First-principles data

r2SCAN+rVV10 run on zinc blende Al0.67Sc0.33N with Zn on 12.5% of the cation sites and compensating vacancies on 4.17% of the N sites, stress-free, one quasi-random Al26Sc16Zn6N46 cell finished: volume/cation = 23.72 Å3
ωB97M-V/SMD//B3LYP-D4 run on the aqueous reaction H2O2 + SiH(OH)2(GeH3) → H2O + Si(OH)3(GeH3), undissociated molecules at 1 mol/L in pure water, no explicit solvent (remark: checked against only a few measurements) finished: free energy of reaction ΔGr (T = 25 °C) = -447.9 kJ/mol, Eel(products) − Eel(reactants) = -464.3 kJ/mol
HSE06 run on wurtzite AlN [P63mc], Pt on Al's site, in its lowest form at each charge (remark: not checked against measurements) finished: ε(+1/0) − E_VBM at ΔV/V = -1.5% (hydrostatic) = 1.684 eV, ε(+1/0) − E_VBM at ΔV/V = +1.5% (hydrostatic) = 1.596 eV, Fermi level above EV at which the stable charge state changes between +1 and 0, with -2% biaxial strain in the (001) plane = 1.604 eV, Fermi level above EV at which the stable charge state changes between +1 and 0, with +2% biaxial strain in the (001) plane = 1.660 eV, Fermi level above EV at which the stable charge state changes between +1 and 0, for the lowest-energy defect orientation at -1% strain under uniaxial stress along [100] = 1.638 eV, Fermi level above EV at which the stable charge state changes between +1 and 0, for the lowest-energy defect orientation at +1% strain under uniaxial stress along [100] = 1.641 eV
PBE0-D3(BJ)//ωB97X-D3(BJ) run on gaseous MoH3Cp finished: singlet–triplet splitting E(S) − E(T) = 14.0 kJ/mol
ωB97M-V/C-PCM//B3LYP-D4 run on aqueous cleavage of the Si-O bond of Si(OH)-O at a corner of the cage Si4O6, whose other corners bear H (a cluster model of SiO2) by water, 3 additional explicit water molecules, pure water, associative mechanism (remark: this method missed its lab check) finished: reactant-complex free energy at 25 °C, referenced to the free reactants = 16.1 kJ/mol, ΔG_TS1 relative to the sum of the isolated reactants (Si–O bond making, T = 25 °C) = 37.0 kJ/mol, Gibbs free energy of the first intermediate (adduct) relative to the separated reactants at 25 °C = 32.6 kJ/mol, Gibbs free energy of the second intermediate (adduct) relative to the separated reactants at 25 °C = 54.6 kJ/mol, ΔG‡ for Si-O cleavage with H transfer via TS3 measured from the separated reactants at 25 °C = 72.0 kJ/mol, Gibbs energy ΔG of the post-reactive complex relative to the reactants at infinite separation (25 °C) = -55.6 kJ/mol
HSE06 run on monoclinic HfO2 [P21/c, no. 14], substitutional lithium on the hafnium site (LiHf) finished: nearest-neighbor Li-O distance (charge state -3) = 1.93 Å, off-center displacement of Li (charge state -3) = 0.24 Å
scalar-relativistic PBE0 run on isolated system of one neutral argon atom and one neutral lanthanum atom, energies in the center-of-mass system, collision at zero impact parameter, lowest state found (remark: not checked against measurements) finished: classical turning point at 1 eV = 2.459 Å, classical turning point at 3 eV = 2.169 Å, classical turning point at 10 eV = 1.819 Å, classical turning point at 30 eV = 1.496 Å, classical turning point at 100 eV = 1.155 Å, classical turning point at 300 eV = 0.863 Å
transition-state theory on rev-vdW-DF2//r2SCAN+rVV10 run on a-SiO2 slab with 4.1 surface OH per nm², MoOCl4 adsorbed on a full inhibitor layer of acetic acid (bound by AcOH + OH* → C2H3O2* + H2O; 3.4 per nm²), less one molecule per cell,, slab cell with a surface area of 1.45 nm² (remark: not checked against measurements; one patch of a glass that a learned potential made; the slab has a lower form; with estimated vibrations) finished: Arrhenius activation energy Ea,des for desorption of the intact molecule, T = 400 °C = 0.80 eV, log10[k_des,mol (s⁻¹)] at 250 °C = 9.7, log10[k_des,mol (s⁻¹)] at 400 °C = 11.5, log10[k_des,mol (s⁻¹)] at 550 °C = 12.5
r2SCAN+rVV10 run on SiMe3(OEt) adsorbed on Si(100)-(2×1), with one OH and one H on each dimer, and every OH on the same side of the row, coverage 0.85 × 10¹⁴ cm⁻², molecular state (remark: not checked against measurements) finished: electronic adsorption energy ΔE_ads, exothermic negative = -0.74 eV
PBEsol + Boltzmann transport with a constant mean free path run on rock-salt YTe [Fm-3m], r2SCAN structure (remark: the same calculation in r2SCAN missed its lab check; without dispersion, so weakly bound layers or chains may lie too far apart; the lattice has imaginary phonons at 295 K in one or more functionals) finished: apparent carrier conc. n_Hall at 295 K (from magnitude of avg. RH) = 2.15 ×10²² cm⁻³, μH/λ at 295 K (mean free path λ in nm) = 2.40 cm²/(V s)
r2SCAN run on wurtzite GaN [P63mc], interstitial Pt, in the lowest form on its migration path (remark: not checked against measurements) finished: algebraically smallest eigenvalue of Pij, the elastic dipole tensor, in the 0 charge state (positive if the crystal expands) = 24.4 eV, intermediate eigenvalue of the elastic dipole tensor in charge state 0 (positive for lattice expansion) = 24.6 eV, highest principal component of the elastic dipole tensor, P_max (charge state 0, positive for expansion of the host) = 34.8 eV
LAK on r2SCAN geometries run on amorphous phase of In-Ga-Zn-O with 3:1:2 cation stoichiometry, O atom (bonded to 1 In and 2 Ga; 2.53 Å from the defect) at interstitial H (charge -1; as H on metal; nearest metals In at 1.7 Å, Ga at 2.9 Å, In at 3.0 Å, In at 3.4 Å and In at 3.4 Å) (remark: such values missed their lab check; a learned potential made the glass; usually not the lowest form at this charge) finished: ¹⁷O quadrupole coupling constant (C_Q) = 5.88 MHz